Calculated properties

formula & symmetry & case & functional & result \\
\hline
Zn4Pd2Ba3 & C2/m, monoclinic & - & DFT-HSE06 & N(E) within ~0.2 eV of EF 0.546 states/eV per atom \\
ZrSc6Se8 & I4/mmm, tetragonal & neutral Se vacancy (V_Se) (5-fold site), periodic cell with 30 atoms & DFT-r2SCAN & N(E) within ~0.4 eV of EF 0.511 states/eV per atom \\
Ru2PbO6(11-20) surface & P-31m, trigonal & 10.5 Å thick layer & MACE-MPA-0 (machine-learned potential) & specific surface energy 0.5 J/m^2 \\
Sr2PtIn6 & P-3m1 & (0001) surface, 12.6 Å film & DFT-r2SCAN & specific surface energy 0.8 J/m^2 \\
tetragonal YC2 & I4/mmm, tetragonal & C-site O (O_C), on 1 of 16 sublattice sites & r²SCAN+rVV10 & ΔE_sub -2.3 eV \\
Pt5SSe4Te5 & P3m1, trigonal & - & r²SCAN+rVV10 & a-axis length 3.889 Å; lattice parameter c 25.56 Å \\
Ga2Al3PAs4 & R3m & - & DFT-HSE06 & atomic volume 22 Å³ per atom \\
SnTiBa2O6 & Pmm2, orthorhombic & O-site P (P_O) (site 1 of 5), on 1 of 24 sublattice sites & SevenNet-l3i5 (machine-learned potential) & ΔE_sub 6.2 eV \\
kesterite-type ZnCu2GeS4 & - & Zn-site Mn (Mn_Zn), on 1 of 5 sublattice sites & DFT-r2SCAN & total magnetization of the cell 5 μB; largest on-site spin moment 4.248 μB \\
stannite HgCu2SiTe4 & - & - & GAM & computed widest band gap in the vicinity of the Fermi level 0.244 eV; computed HOMO-LUMO gap 0.244 eV \\
Ba4SiGe & R-3m, rhombohedral & neutral Ge vacancy (V_Ge), periodic cell with 24 atoms & DFT-r2SCAN & avg. 1NN radial relaxation around the defect (+ outward, − inward) 0.109 Å; greatest distance moved by any host atom 0.116 Å \\
HfSc3C2Sb2 & P3m1, trigonal & - & DFT-r2SCAN & a-axis length 3.418 Å; lattice parameter c 14.07 Å \\